First-principles data

formula; space group; system; method; remark; result
MnPtCoGe; F-43m, no. 216; -; HSE06; -; "D(E) averaged from about 0.2 eV below to about 0.2 eV above E_F 0.164 states/eV per atom; electron spin polarization in an energy window around E_F 72.21 %; maximum local spin moment 4.133 μB"
MgIn; C2/m, no. 12; -; TPSS; -; D(E) averaged from about 0.2 eV below to about 0.2 eV above E_F 0.426 states/eV per atom
Co3Pd; P-6m2, no. 187; spins ferromagnetic; r2SCAN; -; "D(E) averaged from about 0.2 eV below to about 0.2 eV above E_F 0.775 states/eV per atom; mean Fermi speed 3.593 10⁵ m/s; electron spin polarization in an energy window around E_F -66.69 %; maximum local spin moment 1.929 μB"
Ti2PSn; P63/mmc, no. 194; -; LDA; -; "D(E) averaged from about 0.2 eV below to about 0.2 eV above E_F 0.777 states/eV per atom; G_Hill 56.39 GPa; VRH Young's modulus 146.9 GPa; elastic stiffness coefficient c11 164.5 GPa; elastic stiffness coefficient c12 98.95 GPa; elastic stiffness coefficient c13 100.2 GPa"
vanadium monoselenide; P63/mmc, no. 194; -2% biaxial strain in the (0001) plane; TASK; not the ground state; "D(E) averaged from about 0.2 eV below to about 0.2 eV above E_F 0.254 states/eV per atom; mean Fermi speed 1.644 10⁵ m/s; electron spin polarization in an energy window around E_F 100 %; maximum local spin moment 2.782 μB"
Ti3V2Hf3; Immm, no. 71; at 12 GPa; WC; -; D(E) averaged from about 0.2 eV below to about 0.2 eV above E_F 1.645 states/eV per atom
NbTiMoS6; P3m1; +2% biaxial strain in the (0001) plane; HSE06+D3(BJ); -; "D(E) averaged from about 0.2 eV below to about 0.2 eV above E_F 0.274 states/eV per atom; energy difference ΔE with respect to the unstrained lattice 11.87 meV atom⁻¹; average in-plane stress (tensile positive) 5.205 GPa"
Li2AgSb; Amm2, no. 38; -; r2SCAN; -; "D(E) averaged from about 0.2 eV below to about 0.2 eV above E_F 0.216 states/eV per atom; mean Fermi speed 3.394 10⁵ m/s"
NbW5Mo; Fmm2, no. 42; +1.5% biaxial strain in the (001) plane; PBEsol; -; "D(E) averaged from about 0.2 eV below to about 0.2 eV above E_F 0.436 states/eV per atom; energy difference ΔE with respect to the unstrained lattice 10.70 meV atom⁻¹; average in-plane stress (tensile positive) 7.011 GPa"
Lu2Pt2In; P4/mbm, no. 127; -; rMS-RPBEl; doubtful; D(E) averaged from about 0.2 eV below to about 0.2 eV above E_F 0.464 states/eV per atom
UCr4C4; I4/m, no. 87; -; PBEsol; -; "D(E) averaged from about 0.2 eV below to about 0.2 eV above E_F 0.981 states/eV per atom; G_Hill 133.6 GPa; VRH Young's modulus 340.0 GPa; elastic stiffness coefficient c11 444.2 GPa; elastic stiffness coefficient c12 170.8 GPa; elastic stiffness coefficient c13 158.5 GPa"
Co7Pd; P-6m2; +1% biaxial strain in the (10-10) plane, other dimensions held; PBEsol; -; "D(E) averaged from about 0.2 eV below to about 0.2 eV above E_F 0.864 states/eV per atom; electron spin polarization in an energy window around E_F -63.14 %; maximum local spin moment 1.725 μB; average in-plane stress (tensile positive) 5.255 GPa"
Ta5Ge2C3; R-3m, no. 166; -; PBEsol; -; D(E) averaged from about 0.2 eV below to about 0.2 eV above E_F 0.424 states/eV per atom
CaInSb; P63/mmc; at 2 GPa; PBEsol; -; D(E) averaged from about 0.2 eV below to about 0.2 eV above E_F 0.521 states/eV per atom
strontium digallide; P6/mmm, no. 191; +1.5% uniaxial strain along [1-100]; PBEsol; -; "D(E) averaged from about 0.2 eV below to about 0.2 eV above E_F 0.457 states/eV per atom; mean Fermi speed 5.392 10⁵ m/s; energy difference ΔE with respect to the unstrained lattice 1.951 meV atom⁻¹; σ (uniaxial, tension positive) 1.685 GPa"
Cu3GaTe4; I-42m, no. 121; on the lattice of Ag3GaTe4; MS1; -; D(E) averaged from about 0.2 eV below to about 0.2 eV above E_F 0.752 states/eV per atom
MgIr2Sn2; Pmmn, no. 59; -; optB88-vdW; -; D(E) averaged from about 0.2 eV below to about 0.2 eV above E_F 0.447 states/eV per atom
YTaPb; P4/nmm; -; HSE06; -; "D(E) averaged from about 0.2 eV below to about 0.2 eV above E_F 0.733 states/eV per atom; G_Hill 42.32 GPa; VRH Young's modulus 111.0 GPa; elastic stiffness coefficient c11 129.5 GPa; elastic stiffness coefficient c12 108.9 GPa; elastic stiffness coefficient c13 56.42 GPa"
GdPt3Ge; P4mm; -; HISS; -; "D(E) averaged from about 0.2 eV below to about 0.2 eV above E_F 0.320 states/eV per atom; electron spin polarization in an energy window around E_F 1.31 %; G_Hill 61.41 GPa; VRH Young's modulus 160.5 GPa; elastic stiffness coefficient c11 220.1 GPa; elastic stiffness coefficient c12 101.3 GPa"
TaCo5; P-62m, no. 189; on the lattice of TaCu5; r2SCAN; -; "D(E) averaged from about 0.2 eV below to about 0.2 eV above E_F 1.103 states/eV per atom; electron spin polarization in an energy window around E_F -49.01 %; maximum local spin moment 1.702 μB"
CoHfF6; R-3, no. 148; -; r2SCAN; doubtful: the cell isn't fully relaxed; "D(E) averaged from about 0.2 eV below to about 0.2 eV above E_F 0.985 states/eV per atom; electron spin polarization in an energy window around E_F -100 %; maximum local spin moment 2.774 μB"
Cu5Si; C2/m; on the lattice of Cu5Ge; vdW-DF2; -; D(E) averaged from about 0.2 eV below to about 0.2 eV above E_F 0.330 states/eV per atom
Ni2Te; Cmcm; -; rVV10; -; D(E) averaged from about 0.2 eV below to about 0.2 eV above E_F 1.228 states/eV per atom
Au2In2Sb; P3m1; at 2 GPa; PBEsol; -; D(E) averaged from about 0.2 eV below to about 0.2 eV above E_F 0.393 states/eV per atom